Relaxed structures from a DFT study of H2 adsorbed on Si-terminated NiSi2(111) precovered with 7.8 Cl per nm²

They can include metastable forms and reference structures, such as a clean host or a free molecule. Learned potentials proposed many of the starting structures, and made any amorphous part.

A slab (Cl9H2Ni36Si72), relaxed in rev-vdW-DF2 with the first 54 atoms held:
119
Lattice="11.5344 0 0 -5.7672 9.9891 0 0 0 30" pbc="T T F"
Si 0 2.22 6
Si 3.845 2.22 6
Si 7.69 2.22 6
Si -1.922 5.55 6
Si 1.922 5.55 6
Si 5.767 5.55 6
Si -3.845 8.879 6
Si 0 8.879 6
Si 3.845 8.879 6
Ni 1.922 1.11 6.785
Ni 5.767 1.11 6.785
Ni 9.612 1.11 6.785
Ni 0 4.44 6.785
Ni 3.845 4.44 6.785
Ni 7.69 4.44 6.785
Ni -1.922 7.769 6.785
Ni 1.922 7.769 6.785
Ni 5.767 7.769 6.785
Si 0 0 7.57
Si 3.845 0 7.57
Si 7.69 0 7.57
Si -1.922 3.33 7.57
Si 1.922 3.33 7.57
Si 5.767 3.33 7.57
Si -3.845 6.659 7.57
Si 0 6.659 7.57
Si 3.845 6.659 7.57
Si 1.922 1.11 9.139
Si 5.767 1.11 9.139
Si 9.612 1.11 9.139
Si 0 4.44 9.139
Si 3.845 4.44 9.139
Si 7.69 4.44 9.139
Si -1.922 7.769 9.139
Si 1.922 7.769 9.139
Si 5.767 7.769 9.139
Ni 0 0 9.924
Ni 3.845 0 9.924
Ni 7.69 0 9.924
Ni -1.922 3.33 9.924
Ni 1.922 3.33 9.924
Ni 5.767 3.33 9.924
Ni -3.845 6.659 9.924
Ni 0 6.659 9.924
Ni 3.845 6.659 9.924
Si 0 2.22 10.709
Si 3.845 2.22 10.709
Si 7.69 2.22 10.709
Si -1.922 5.55 10.709
Si 1.922 5.55 10.709
Si 5.767 5.55 10.709
Si -3.845 8.879 10.709
Si 0 8.879 10.709
Si 3.845 8.879 10.709
Si -1.895 3.314 12.302
Si 1.949 3.314 12.302
Si 5.794 3.314 12.302
Si -3.818 6.644 12.302
Si 0.027 6.644 12.302
Si 3.872 6.644 12.302
Si -5.74 9.973 12.302
Si -1.895 9.973 12.302
Si 1.949 9.973 12.302
Ni 0.028 2.204 13.029
Ni 3.873 2.204 13.028
Ni 7.718 2.204 13.029
Ni -1.894 5.533 13.028
Ni 1.951 5.533 13.029
Ni 5.795 5.533 13.029
Ni -3.817 8.863 13.029
Ni 0.028 8.863 13.029
Ni 3.873 8.863 13.028
Si 1.95 1.094 13.824
Si 5.795 1.094 13.824
Si 9.64 1.094 13.825
Si 0.028 4.423 13.824
Si 3.873 4.424 13.824
Si 7.718 4.424 13.824
Si -1.895 7.753 13.824
Si 1.95 7.753 13.825
Si 5.795 7.753 13.825
Si 0.05 2.191 15.514
Si 3.894 2.191 15.514
Si 7.739 2.191 15.514
Si -1.873 5.521 15.514
Si 1.972 5.521 15.514
Si 5.817 5.521 15.514
Si -3.795 8.851 15.514
Si 0.05 8.851 15.514
Si 3.894 8.851 15.514
Ni 1.973 1.081 16.07
Ni 5.818 1.081 16.07
Ni 9.663 1.081 16.07
Ni 0.051 4.41 16.07
Ni 3.896 4.41 16.07
Ni 7.741 4.41 16.07
Ni -1.872 7.74 16.07
Ni 1.973 7.74 16.07
Ni 5.818 7.74 16.07
Si -1.872 3.301 16.972
Si 1.973 3.301 16.971
Si 5.818 3.301 16.971
Si -3.794 6.63 16.972
Si 0.05 6.63 16.972
Si 3.895 6.63 16.973
Si -5.717 9.96 16.973
Si -1.872 9.96 16.971
Si 1.973 9.96 16.973
Cl -1.875 3.302 19.041
Cl 1.967 3.304 19.041
Cl 5.818 3.304 19.041
Cl -3.796 6.631 19.041
Cl 0.048 6.632 19.041
Cl 3.893 6.63 19.042
Cl -5.717 9.962 19.042
Cl -1.874 9.958 19.041
Cl 1.969 9.963 19.042
H 3.896 2.184 21.487
H 3.911 2.174 22.238

A slab (Cl9H2Ni36Si72), relaxed in rev-vdW-DF2 with the first 54 atoms held:
119
Lattice="11.5344 0 0 -5.7672 9.9891 0 0 0 30" pbc="T T F"
Si 0 2.22 6
Si 3.845 2.22 6
Si 7.69 2.22 6
Si -1.922 5.55 6
Si 1.922 5.55 6
Si 5.767 5.55 6
Si -3.845 8.879 6
Si 0 8.879 6
Si 3.845 8.879 6
Ni 1.922 1.11 6.785
Ni 5.767 1.11 6.785
Ni 9.612 1.11 6.785
Ni 0 4.44 6.785
Ni 3.845 4.44 6.785
Ni 7.69 4.44 6.785
Ni -1.922 7.769 6.785
Ni 1.922 7.769 6.785
Ni 5.767 7.769 6.785
Si 0 0 7.57
Si 3.845 0 7.57
Si 7.69 0 7.57
Si -1.922 3.33 7.57
Si 1.922 3.33 7.57
Si 5.767 3.33 7.57
Si -3.845 6.659 7.57
Si 0 6.659 7.57
Si 3.845 6.659 7.57
Si 1.922 1.11 9.139
Si 5.767 1.11 9.139
Si 9.612 1.11 9.139
Si 0 4.44 9.139
Si 3.845 4.44 9.139
Si 7.69 4.44 9.139
Si -1.922 7.769 9.139
Si 1.922 7.769 9.139
Si 5.767 7.769 9.139
Ni 0 0 9.924
Ni 3.845 0 9.924
Ni 7.69 0 9.924
Ni -1.922 3.33 9.924
Ni 1.922 3.33 9.924
Ni 5.767 3.33 9.924
Ni -3.845 6.659 9.924
Ni 0 6.659 9.924
Ni 3.845 6.659 9.924
Si 0 2.22 10.709
Si 3.845 2.22 10.709
Si 7.69 2.22 10.709
Si -1.922 5.55 10.709
Si 1.922 5.55 10.709
Si 5.767 5.55 10.709
Si -3.845 8.879 10.709
Si 0 8.879 10.709
Si 3.845 8.879 10.709
Si -1.895 3.314 12.302
Si 1.95 3.314 12.302
Si 5.794 3.314 12.302
Si -3.818 6.644 12.302
Si 0.027 6.644 12.302
Si 3.872 6.644 12.302
Si -5.74 9.973 12.302
Si -1.895 9.973 12.302
Si 1.949 9.973 12.302
Ni 0.028 2.203 13.028
Ni 3.873 2.203 13.028
Ni 7.718 2.203 13.028
Ni -1.894 5.533 13.029
Ni 1.951 5.533 13.029
Ni 5.796 5.533 13.028
Ni -3.817 8.863 13.028
Ni 0.028 8.863 13.028
Ni 3.873 8.863 13.028
Si 1.95 1.093 13.824
Si 5.795 1.093 13.825
Si 9.64 1.094 13.824
Si 0.028 4.423 13.824
Si 3.873 4.423 13.824
Si 7.718 4.423 13.824
Si -1.894 7.753 13.824
Si 1.95 7.753 13.824
Si 5.795 7.753 13.825
Si 0.05 2.191 15.514
Si 3.895 2.19 15.514
Si 7.739 2.191 15.514
Si -1.873 5.52 15.514
Si 1.972 5.52 15.514
Si 5.817 5.52 15.514
Si -3.795 8.85 15.514
Si 3.894 8.85 15.514
Si 0.05 8.85 15.514
Ni 1.973 1.08 16.07
Ni 5.818 1.08 16.071
Ni 9.663 1.08 16.07
Ni 0.051 4.41 16.07
Ni 3.896 4.41 16.07
Ni 7.741 4.41 16.07
Ni -1.871 7.739 16.07
Ni 1.973 7.739 16.07
Ni 5.818 7.739 16.07
Si -1.872 3.3 16.972
Si 1.973 3.3 16.972
Si 5.818 3.3 16.972
Si -3.794 6.63 16.971
Si 0.051 6.63 16.972
Si 3.895 6.63 16.971
Si -5.716 9.959 16.971
Si -1.872 9.959 16.972
Si 1.973 9.959 16.972
Cl -1.874 3.301 19.041
Cl 1.971 3.301 19.041
Cl 5.816 3.304 19.042
Cl -3.793 6.629 19.041
Cl 0.048 6.631 19.041
Cl 3.889 6.628 19.041
Cl -5.719 9.964 19.041
Cl -1.876 9.959 19.042
Cl 1.973 9.959 19.042
H 5.799 7.723 21.456
H 5.79 7.712 22.207

A slab (Cl9H2Ni36Si72), relaxed in rev-vdW-DF2 with the first 54 atoms held:
119
Lattice="11.5344 0 0 -5.7672 9.9891 0 0 0 30" pbc="T T F"
Si 0 2.22 6
Si 3.845 2.22 6
Si 7.69 2.22 6
Si -1.922 5.55 6
Si 1.922 5.55 6
Si 5.767 5.55 6
Si -3.845 8.879 6
Si 0 8.879 6
Si 3.845 8.879 6
Ni 1.922 1.11 6.785
Ni 5.767 1.11 6.785
Ni 9.612 1.11 6.785
Ni 0 4.44 6.785
Ni 3.845 4.44 6.785
Ni 7.69 4.44 6.785
Ni -1.922 7.769 6.785
Ni 1.922 7.769 6.785
Ni 5.767 7.769 6.785
Si 0 0 7.57
Si 3.845 0 7.57
Si 7.69 0 7.57
Si -1.922 3.33 7.57
Si 1.922 3.33 7.57
Si 5.767 3.33 7.57
Si -3.845 6.659 7.57
Si 0 6.659 7.57
Si 3.845 6.659 7.57
Si 1.922 1.11 9.139
Si 5.767 1.11 9.139
Si 9.612 1.11 9.139
Si 0 4.44 9.139
Si 3.845 4.44 9.139
Si 7.69 4.44 9.139
Si -1.922 7.769 9.139
Si 1.922 7.769 9.139
Si 5.767 7.769 9.139
Ni 0 0 9.924
Ni 3.845 0 9.924
Ni 7.69 0 9.924
Ni -1.922 3.33 9.924
Ni 1.922 3.33 9.924
Ni 5.767 3.33 9.924
Ni -3.845 6.659 9.924
Ni 0 6.659 9.924
Ni 3.845 6.659 9.924
Si 0 2.22 10.709
Si 3.845 2.22 10.709
Si 7.69 2.22 10.709
Si -1.922 5.55 10.709
Si 1.922 5.55 10.709
Si 5.767 5.55 10.709
Si -3.845 8.879 10.709
Si 0 8.879 10.709
Si 3.845 8.879 10.709
Si -1.895 3.314 12.302
Si 1.95 3.314 12.302
Si 5.795 3.314 12.302
Si -3.818 6.644 12.302
Si 0.027 6.644 12.302
Si 3.872 6.644 12.302
Si -5.74 9.973 12.302
Si -1.895 9.973 12.302
Si 1.95 9.973 12.302
Ni 0.028 2.203 13.029
Ni 3.873 2.203 13.028
Ni 7.718 2.203 13.029
Ni -1.894 5.533 13.028
Ni 1.951 5.533 13.029
Ni 5.796 5.533 13.029
Ni -3.816 8.863 13.029
Ni 0.029 8.863 13.029
Ni 3.873 8.863 13.028
Si 1.951 1.094 13.824
Si 5.795 1.094 13.824
Si 9.64 1.093 13.825
Si 0.028 4.423 13.824
Si 3.873 4.423 13.824
Si 7.718 4.423 13.824
Si -1.894 7.753 13.824
Si 1.951 7.753 13.825
Si 5.795 7.753 13.825
Si 0.05 2.19 15.514
Si 3.895 2.191 15.514
Si 7.74 2.191 15.514
Si -1.872 5.52 15.514
Si 1.973 5.52 15.514
Si 5.817 5.521 15.514
Si -3.795 8.85 15.514
Si 0.05 8.85 15.514
Si 3.895 8.85 15.514
Ni 1.974 1.08 16.07
Ni 5.818 1.08 16.07
Ni 9.663 1.08 16.07
Ni 0.051 4.41 16.07
Ni 3.896 4.41 16.07
Ni 7.741 4.41 16.07
Ni -1.871 7.739 16.07
Ni 1.974 7.739 16.07
Ni 5.818 7.739 16.07
Si -1.871 3.3 16.972
Si 1.973 3.3 16.971
Si 5.819 3.3 16.971
Si -3.794 6.63 16.972
Si 0.051 6.63 16.972
Si 3.896 6.63 16.973
Si -5.716 9.96 16.973
Si -1.871 9.959 16.971
Si 1.973 9.96 16.973
Cl -1.874 3.302 19.042
Cl 1.968 3.303 19.041
Cl 5.819 3.302 19.041
Cl -3.796 6.63 19.041
Cl 0.048 6.631 19.042
Cl 3.894 6.629 19.043
Cl -5.717 9.961 19.043
Cl -1.873 9.957 19.041
Cl 1.97 9.961 19.043
H 3.932 2.18 21.474
H 3.965 2.165 22.224
